Simulation summary

Ta3W2Ru (P4/mmm), (110) surface, 6.8 Å film by r²SCAN -> average distance from each atom to its closest neighbor 2.706 Å, film thickness (nucleus to nucleus) 4.494 Å, minimum atomic pair distance r_min 2.596 Å